Simulation summary

formula	theory	remark	thermochemical onset at 0 K [eV]
the gas-phase dissociative ionization e⁻ + PtI2 → PtI + I⁺ + 2 e⁻	r2SCAN-D4//ωB97X-D3(BJ)	not checked against measurements; includes a large, rough spin-orbit shift	13.52